Computed values

Compound & System & Method & Remark & net Bader charge of the reacting Pt atom at the TS [e] & net Bader charge of the reacting C atom at the TS [e] & net Bader charge of the reacting H atom at the TS [e] \\
\hline
bare platinum(111) & reaction RuCpEt(CO)2 → C9H9O2Ru* + H* (by C-H scission; RuCpEt(CO)2 = dicarbonyl(cyclopentadienyl)(ethyl)ruthenium), 1.07 nm² cell & r2SCAN+rVV10 & its electronic state is in doubt & 0.04 & -0.16 & 0.08 \\